First-principles data

## ThTe2I2 (C2/m)
r2SCAN+D4 results
net magnetization: 0.0 μ_B/atom

## B2 ZrCo (Pm-3m)
PBE results
net magnetization: 0.5 μ_B/atom

## CsPtAlO4 (Pmmn)
r2SCAN+rVV10 results
net magnetization: 0.0 μ_B/atom

## Ba2NbMoO6 (P4_2/mmc)
r2SCAN+U results
net magnetization: 0.0 μ_B/atom

## Sr3Cu5O10 (P-1)
r2SCAN results
net magnetization: 0.0 μ_B/atom

## Sc2CSe (R-3m)
r2SCAN+rVV10 results
net magnetization: 0.0 μ_B/atom

## GdAc2O4Cl (P4/mmm)
r2SCAN+rVV10 results
remark: the magnetic order is undecided
net magnetization: 0.9 μ_B/atom

## K2CaBi3 (P6_3/mmc)
PBE results
net magnetization: 0.0 μ_B/atom

## MgSn2(BO3)2 (R-3)
r2SCAN+rVV10 results
net magnetization: 0.0 μ_B/atom

## NSO3F3 (P1)
r2SCAN+D3 results
net magnetization: 0.0 μ_B/atom

## Y3Sc2Al5B20 (Cmmm)
r2SCAN results
net magnetization: 0.0 μ_B/atom

## (SeCl3)(SO3Cl) (P-3)
r2SCAN results
net magnetization: 0.0 μ_B/atom